DFT results

According to scalar-relativistic r2SCAN, a pair of neutral Fe and Ru atoms in vacuum (lowest-lying state found, rV(r)/(Z_1Z_2) in atomic units) (remark: not checked against measurements) has a screening function at r = 1.2 Å of 0.00245, a screening function at r = 1.3 Å of 0.00145, a screening function at r = 1.4 Å of 0.000813, a screening function at r = 1.5 Å of 0.000415, a screening function at r = 1.6 Å of 0.000126 and a screening function at r = 1.8 Å of -0.000158.